r2SCAN meta-GGA run on Mg₅Al₆O₁₄ (P-1) finished: ΔE_f = -3.17 eV per atom
r2SCAN meta-GGA run on hafnium oxide (Pmn2₁), temperature: 300, grain: 20 finished: lattice contribution to the c-axis thermal conductivity at room temperature from Boltzmann transport theory at the r2SCAN level = 14.46 W m⁻¹ K⁻¹ [lab value: HfO2 (phase not stated): thermal conductivity 1.7 W/(m K)]
r2SCAN meta-GGA run on L12 TiAl3 (Pm-3m), (221) surface finished: work function = 4.24 eV
r2SCAN meta-GGA run on (301)-oriented WSiO₅ surface (Pnma) finished: surface energy σ = 0.87 J/m²